Calculated properties

With r²SCAN, we obtain for Fe6InSi [R-3m] a total magnetic moment per atom of 1.87 μB per atom.
With rev-vdW-DF2, we obtain for orthorhombic CrSiO3 [Pmma] (parallel spins) a total magnetic moment per atom of 0.80 μB per atom.
Calculations on tetragonal Cu2ZnVS4 [I-4] with GGA-PBEsol yield a total magnetic moment per atom of 0.12 μB per atom.
Calculations on HfMn2Hg3 [P4/mmm] with HLE17 yield a total magnetic moment per atom of 0.00 μB per atom.
With r²SCAN, we obtain for TiMnFe2Ir2Al2 [Fmm2] (remark: doubtful: the cells may be in different spin or electronic states, so their differences needn't come from the stated change) a total magnetic moment per atom of 0.65 μB per atom.
Calculations on rhombohedral Sc3Ag3VSe8 [R-3m] with r²SCAN yield a total magnetic moment per atom of 0.09 μB per atom.
With vdW-DF, we obtain for tetragonal CoAu2Pd [P4/mmm] a total magnetic moment per atom of 0.49 μB per atom.
With optB86b-vdW, we obtain for tetragonal MnGaSn [I4/mmm] (ferromagnetic configuration) a total magnetic moment per atom of 0.72 μB per atom.
With TASK, we obtain for FrCrS2 [R-3m] (spins up-up-down-down) a total magnetic moment per atom of 0.00 μB per atom.
With GGA-PBEsol, we obtain for tetragonal Zr4Ir4FeCoNi2Al4 [I-42m] (under biaxial strain of +4.5% in the (001) plane) a total magnetic moment per atom of 0.09 μB per atom.
Calculations on tetragonal MoCoPt6 [P4/mmm] with HSE (remark: not the ground state) yield a total magnetic moment per atom of 0.00 μB per atom.
With WC, we obtain for B2 NiMn [Pm-3m] a total magnetic moment per atom of 2.15 μB per atom.
With PBEsol+SOC, we obtain for tetragonal FeZn2Ag [P4/mmm] a total magnetic moment per atom of 0.49 μB per atom.
With rMS-RPBEl, we obtain for rhombohedral MnRuRhGa [R3m] (at a pressure of 12 GPa) a total magnetic moment per atom of 0.00 μB per atom.
Calculations on orthorhombic Mn2SeTe [Pmmn] (under biaxial strain of +2% in the (001) plane) with GGA-PBEsol (remark: not the ground state) yield a total magnetic moment per atom of 2.14 μB per atom.
Calculations on tetragonal ScTiCoZn [P4mm] (in the unit cell of ScZrCoZn) with GGA-PBEsol yield a total magnetic moment per atom of 0.05 μB per atom.
With r²SCAN, we obtain for tetragonal CoAu7 [I4/mmm] (in the unit cell of CoPd7) a total magnetic moment per atom of 0.26 μB per atom.
With r²SCAN+rVV10, we obtain for Co2Pt2Ni3 [Cm] a total magnetic moment per atom of 1.00 μB per atom.
With LDA, we obtain for orthorhombic TaRhCoPt [Pmmm] (-0.5% [001] uniaxial strain) a total magnetic moment per atom of 0.06 μB per atom.
With LDA, we obtain for monoclinic Ca2V3O8 [C2/m] (under biaxial strain of +0.75% in the (001) plane) a total magnetic moment per atom of 0.23 μB per atom.
With LAK, we obtain for cubic HfMnAuRh [F-43m] (in the unit cell of HfMnIrRh) a total magnetic moment per atom of 1.16 μB per atom.
Calculations on Eu2CN2Cl2 [C2/m] with DD-r²SCANH yield a total magnetic moment per atom of 2.00 μB per atom.
Calculations on cubic IrCu [Pm-3m] with LDA yield a total magnetic moment per atom of 0.00 μB per atom.
Calculations on orthorhombic NdNiAl2 [Cmcm] with BEEF-vdW yield a total magnetic moment per atom of 0.93 μB per atom.
With TASK, we obtain for hexagonal LaCo4B [P6/mmm] (ferromagnetic configuration) a total magnetic moment per atom of 0.66 μB per atom. Measurements on LaCo4B (CeCo4B type, P6/mmm) find a saturation moment per atom of 0.533 μB.
With SCAN, we obtain for CoCu [Pm-3m] a total magnetic moment per atom of 0.88 μB per atom.
With GGA-PBEsol, we obtain for PuCl3 [P63/m] a total magnetic moment per atom of 1.25 μB per atom.
Calculations on layered LiCrO2 [R-3m] (opposite spins on successive (10-11) layers) with r²SCAN yield a total magnetic moment per atom of 0.00 μB per atom.
Calculations on trigonal CaMnF6 [P312] with GGA-PBEsol yield a total magnetic moment per atom of 0.38 μB per atom.
Calculations on orthorhombic HfV2CrN4 [Cmmm] (in the unit cell of TiV2CrN4) with r²SCAN yield a total magnetic moment per atom of 0.76 μB per atom.
Calculations on triclinic C16Co2F24Se8 [P-1] with r²SCAN+rVV10 yield a total magnetic moment per atom of 0.04 μB per atom.
With GGA-PBE, we obtain for Cr2Ni21B6 [Fm-3m] a total magnetic moment per atom of 0.24 μB per atom.